## orthorhombic CrFeMo (Cmmm)
r2SCAN results
remark: doubtful: the cell and its end members may not have kept one structure
energy of mixing from Cr2Fe and Mo2Fe in the Fmmm structure: -108.1 meV/atom